Simulation summary

| Crystal | Symmetry | System | Method | Remark | Defect formation energy [eV] |
|---|---|---|---|---|---|
| Cd1 Hg1 Se1 Te1 | P3m1 | neutral point defect Cu_i, 48-atom host supercell, chemical potentials taken from the elemental phases | r2SCAN+D3(BJ) | doubtful | 1.10 |